First-principles data

At the r²SCAN level, C_i at the C54-TiSi2(001)/TiN(111) CSL interface (N-terminated TiN) (most stable site, one solute atom per 1.38 nm², matched at 7:19 surface cells, rotated by 4.2°, TiN strained by -3.1% and -3.6%, with a the shortest axis and c the longest) (remark: an idealized interface, with no sites tried inside the TiN) shows a d_min(C-Si) at the C solute of 1.83 Å, a d_min(C-Ti) at the C solute of 2.32 Å, a Bader charge of the C solute of -2.68 e and a Voronoi volume of the C solute of 10.9 Å^3.